OH-covered β-Ga$_{2}$O$_{3}$(010) (terminal hydroxyl density 5.8 nm⁻², bridging hydroxyl density 5.8 nm⁻²), O atom (in C2H3O2; bonded to C, and to Ga of the surface; one of 2 alike) of the adsorbed product of the step OH* + AcOH → OAc* + H2O, adsorbed at a surface density of 0.73 × 10¹⁴ per cm²; HSE06 ΔSCF on r2SCAN+rVV10 geometries (remark: its lab check passed, but had no case like this; the product may have lower forms); O 1s binding energy (referenced to the vacuum level of the adsorbate-free surface, calibrated to one measured line): 537.04 eV; O 1s core-level shift with respect to the substrate line: 1.29 eV